1. tetragonal MoCrRh2 in I4/mmm: DFT (r2SCAN) reflectance trough wavelength 670 nm, R at the reflectance dip 61 %
2. monoclinic Mg5Ag2Ga5 in C2/m: DFT (r2SCAN) reflectance trough wavelength 670 nm, R at the reflectance dip 71 %
3. Mg6CuAg5 in Cmmm: DFT (r2SCAN) reflectance trough wavelength 650 nm, R at the reflectance dip 66 %
4. orthorhombic Y3Zn2Al9 in Immm: DFT (r2SCAN) reflectance trough wavelength 470 nm, R at the reflectance dip 60 %